Computed values

[DFT-r2SCAN] orthorhombic RuTaO4 (Cmmm, No. 65), (100) facet: work function = 5.4 eV
[DFT-r2SCAN] tetragonal FeCo8 (I4/mmm, No. 139), (301) facet: work function = 5.1 eV
[DFT-r2SCAN] orthorhombic MoIrSi (Pnma, No. 62), (112) facet: work function = 4.8 eV
[DFT-r2SCAN] orthorhombic ZrNiSi2 (Cmcm, No. 63), (111) facet, spin polarization neglected: work function = 4.3 eV
[DFT-r2SCAN] trigonal HfZr2C3 (P-3m1, No. 164), (10-12) facet: work function = 4.1 eV
[DFT-r2SCAN] Lu2BeSi (P21/m), (100) surface: work function = 3.0 eV
[DFT-r2SCAN] orthorhombic La2Os (Pnma, No. 62), (010) facet: work function = 2.6 eV
[DFT-r2SCAN] hexagonal Hf3Nb2Ga3 (P63/mcm, No. 193), (10-10) facet: work function = 4.8 eV
[DFT-r2SCAN] tetragonal Zr2Rh5Ga (P4/mmm, No. 123), (112) facet: work function = 4.5 eV
[DFT-r2SCAN] rhombohedral Ho2Th (R-3m, No. 166), (10-14) facet: work function = 3.3 eV
[DFT-r2SCAN] tetragonal Li3RhAl4 (I4/mmm, No. 139), (100) facet: work function = 3.7 eV
[DFT-r2SCAN] orthorhombic Hf6NiAl2 (Ama2, No. 40), (010) facet, spin polarization neglected: work function = 4.1 eV